compound & system & functional & remark & result \\
\hline
bare Mo(110) & reaction MoCl5 → MoCl4* + Cl* at a full inhibitor layer of pivalic acid (bound by tBuCOOH → C5H9O* + O* + ½ H2; 2.6 per nm²), 1.54 nm² cell & rev-vdW-DF2//r2SCAN+rVV10 & not checked against measurements; other bonds change too; the inhibitors move aside, over an unknown barrier & reaction energy (from the separated reactants to the adsorbed products) -1.60 eV \\
reaction Me-amd* → CH3CNCH3* + CH3N* on Ru/Si-terminated CsCl-type RuSi(110) & Me-amd: N,N'-dimethylacetamidinate & rev-vdW-DF2 & not checked against measurements & reaction energy (each species adsorbed separately) -0.03 eV \\
hydroxylated (010) surface of β-Ga$_2$O$_3$ with terminal and bridging OH densities of 5.8 and 5.8 nm⁻², respectively & reaction O-H* + (O)2GaEt* → (O)3Ga* + C2H6 (later ligand exchange; following O-H* + GaEt3 → O-GaEt2* + C2H6 and then O-H* + O-GaEt2* → (O)2GaEt* + C2H6; the grafted Ga is bonded to two O and two OH of the surface), 1.37 nm² surface cell & HSE06-D3(BJ)//r2SCAN+rVV10 & not checked against measurements & reaction energy (to the separated products) 0.65 eV; reaction energy (to the adsorbed products, before desorption) 0.29 eV; desorption energy of the gaseous product 0.36 eV \\
the reaction Ti(N(CH3)2)2Cl* → Ti(N(CH3)2)Cl* + N(CH3)2* on Si-terminated C54-TiSi2(111) & - & RPBE//rev-vdW-DF2 & this method puts whole depositions too far uphill & reaction energy (each species adsorbed separately) -0.20 eV \\
reaction Pt(Cp)* → Pt(cyclo[CCHCHCHCH])* + H* on Si-terminated PtSi(011) (axes b < a < c) & - & rev-vdW-DF2 & this method puts whole depositions too far uphill & reaction energy (each species adsorbed separately) -0.23 eV \\
reaction Ni(Me-amd)* + O* → Ni(CH3NC(CH3)NCH2)* + OH* on Ni(111) & Me-amd: N,N'-dimethylacetamidinate & r2SCAN+rVV10//rev-vdW-DF2 & this method puts whole depositions too far uphill & reaction energy (each species adsorbed separately) -0.05 eV \\
the reaction RhCl(CO)* → Rh(CO)* + Cl* on Rh(111) & - & RPBE//rev-vdW-DF2 & this method puts whole depositions too far uphill & reaction energy (each species adsorbed separately) 0.37 eV \\
otherwise H-covered Ge(001)-2×1, with one As atom as the first atom's partner in its dimer & reaction Cl* + H* → HCl(g) (recombinative desorption) at neighbouring atoms of two dimers in one row (Ge-Cl and Ge-H), no H on As, 2.56 nm² cell & r2SCAN+rVV10 & not checked against measurements & reaction energy (to the separated products) 2.30 eV \\
amorphous Si$_{46}$N$_{32}$C$_{26}$H$_{28}$ (SiCN:H, [H] = 21 at.%) & reaction Si-C + HF → Si-F + H-C of one molecule with one Si-C bond, attack at Si with 2 N and 2 C nearest neighbors, breaking a typical 1.91 Å bond to C, which has 4 Si neighbors and bond angles of 98°, 118° and 137° with that bond & r2SCAN+rVV10 & this method missed its lab check on reaction energies; the glass is a bond-switching model; other bonds change too; this glass's gap and easiest reactions may be those of defects & reaction energy (from the free gas and the empty glass, negative if favourable) -0.46 eV \\
reaction of adsorbed RuF5 with adsorbed AlH3 to form adsorbed AlH3F and RuF4 on Ru(0001) & - & rev-vdW-DF2 & this method puts whole depositions too far uphill & reaction energy (each species adsorbed separately) -2.23 eV \\
dissociation of adsorbed SiO into adsorbed O and adsorbed Si on the Si-terminated Mo$_5$Si$_3$(110) surface & - & r2SCAN+rVV10//rev-vdW-DF2 & not checked against measurements & reaction energy (each species adsorbed separately) -0.29 eV \\
bare W(110) surface & reaction Hf(MeCp)2Me(OMe) → C14H19HfO* + H* (by C-H scission; Hf(MeCp)2Me(OMe) = methoxo(methyl)bis(methylcyclopentadienyl)hafnium) at a full inhibitor layer of acetic acid (bound by AcOH → C2H3O2* + ½ H2; 7.4 per nm²), less one molecule per cell,, 1.48 nm² supercell & optB88-vdW//r2SCAN+rVV10 & not checked against measurements; a product has no bond to the surface, and might desorb & reaction energy (from the separated reactants to the adsorbed products) 0.67 eV \\